formula; method; log10 of the holes per cm³; log10 of the solubility per cm³; supersaturation [eV]
SnSe grown in a hydrogen ambient (10^−2 bar, 300 °C, anion share 1) with Na at a doping level of 10^18.5 cm⁻³ and given a post-growth anneal at 250 °C; r2SCAN; 19.38; 19.93; -0.251